When Pb8Se3Te2S3 (P2/m, no. 10) is calculated with PET-MAD-S 1.6 (machine-learned potential) (remark: doubtful: the cell and its end members may not have kept one structure), the alloy formation enthalpy from the P2/m parent compounds Pb8Se3Te5 and Pb8Se3S5 is 34.69 meV per atom.
When Pb8Se3TeS4 (Pm, no. 6) is calculated with DFT-HSE06 (remark: doubtful: it includes the strain energy of another functional's geometry), the alloy formation enthalpy from the P2/m parent compounds Pb8Se3Te5 and Pb8Se3S5 is 12.56 meV per atom.